Computed values

tetragonal Co1 Ge1 La1 (P4/nmm), (001) in-plane biaxial strain of -0.75% by DFT (PBEsol) -> density of states within about 0.2 eV of the Fermi level 0.565 states/eV per atom, spin polarisation near the Fermi level 31.95 %, largest spin moment on one atom 0.434 μB, magnetocrystalline anisotropy (positive for an easy axis) -0.023 meV/atom, magnetocrystalline anisotropy per volume (positive for an easy axis) -0.186 MJ/m³, orbital moment of the most magnetic element 0.019 μB
orthorhombic Cr1 Sb2 Ti6 (Amm2), uniaxial [001] strain of +1% by OFR2 -> density of states within about 0.2 eV of the Fermi level 1.044 states/eV per atom
V2B (I4/mcm), at 10 GPa by OFR2 -> density of states within about 0.2 eV of the Fermi level 0.568 states/eV per atom
Sc4SnC2Se (P-6m2) by DFT (PBEsol) -> density of states within about 0.2 eV of the Fermi level 0.256 states/eV per atom
orthorhombic Sn1 Ta2 Te4 (Imm2) by rev-vdW-DF2 -> density of states within about 0.2 eV of the Fermi level 0.354 states/eV per atom
tetragonal Ni1 Pt3 (P4/mmm), uniaxial [001] strain of -0.8% by DFT (PBEsol) -> density of states within about 0.2 eV of the Fermi level 1.500 states/eV per atom, mean Fermi velocity 3.252 10⁵ m/s, spin polarisation near the Fermi level -18.03 %, largest spin moment on one atom 0.759 μB, energy relative to the unstrained cell 0.498 meV/atom, uniaxial stress, positive in tension -1.253 GPa
Al2GaP2As (I4mm), +1% biaxial strain in the (110) plane by DFT (PBEsol) -> density of states within about 0.2 eV of the Fermi level 0.432 states/eV per atom, energy relative to the unstrained cell 2.158 meV/atom, mean in-plane stress, positive in tension 2.035 GPa
tetragonal La2 Pd2 Tl1 (P4/mbm), P = 4.5 GPa by WC (remark: doubtful) -> density of states within about 0.2 eV of the Fermi level 0.542 states/eV per atom
Hf4Si2CN (P-3m1) by MS1 -> density of states within about 0.2 eV of the Fermi level 0.313 states/eV per atom
monoclinic Co2 Mn3 (C2/m) by AM05 (remark: not the ground state) -> density of states within about 0.2 eV of the Fermi level 1.504 states/eV per atom, largest spin moment on one atom 0.000 μB
rhombohedral Ag1 Al4 (R-3m) by r2SCAN+D3(BJ) -> density of states within about 0.2 eV of the Fermi level 0.292 states/eV per atom
orthorhombic As4 B2 In3 P1 (Imm2) by DFT (r2SCAN) -> density of states within about 0.2 eV of the Fermi level 0.029 states/eV per atom
rhombohedral Al5 Cu2 (R-3m), (0001) in-plane biaxial strain of -1.6% by DFT (r2SCAN) -> density of states within about 0.2 eV of the Fermi level 0.296 states/eV per atom, energy relative to the unstrained cell 5.208 meV/atom, mean in-plane stress, positive in tension -3.763 GPa
rhombohedral B1 Ga1 Zr2 (R-3m), (11-20) in-plane biaxial strain of -1% by hybrid DFT (HSE06) -> density of states within about 0.2 eV of the Fermi level 0.358 states/eV per atom, mean Fermi velocity 5.752 10⁵ m/s
monoclinic Nb1 Pt2 S4 Se2 (C2/m), P = 1.5 GPa by rev-vdW-DF2 -> density of states within about 0.2 eV of the Fermi level 0.513 states/eV per atom
Fe2CoPd (Cmmm), +1.5% biaxial strain in the (001) plane by DFT (PBEsol) -> density of states within about 0.2 eV of the Fermi level 0.741 states/eV per atom, spin polarisation near the Fermi level -59.10 %, largest spin moment on one atom 2.824 μB, mean in-plane stress, positive in tension 4.678 GPa